r2SCAN+rVV10 run on trigonal Na₂Mn₃C₉Cl₈ (P3̄m1) finished: bulk modulus = 56 GPa
r2SCAN+rVV10 run on triclinic CsPdF₅ (P1̄), no spin finished: bulk modulus = 25 GPa
r2SCAN run on RbAuO (I4/mmm) finished: bulk modulus = 31 GPa
r2SCAN run on hexagonal SrNiP (P6₃/mmc), no spin finished: bulk modulus = 85 GPa
r2SCAN run on C14 VBe₂ (P6₃/mmc), no spin finished: bulk modulus = 166 GPa
PBE run on tetragonal TiTaNb (I4mm) finished: bulk modulus = 147 GPa
PBE run on rock salt lithium bromide finished: bulk modulus = 26 GPa [experimental value: bulk modulus = 24.3 GPa (piston volume)]
PBE run on orthorhombic TiNb₂B₄ (Immm) finished: bulk modulus = 261 GPa